Calculated properties

AgCuInGaTe<sub>4</sub> [I-4], Mg<sub>In</sub> center, in the growth limit that most favours this defect by r2SCAN+rVV10 with HSE06 band edges → midgap formation energy 0.07 eV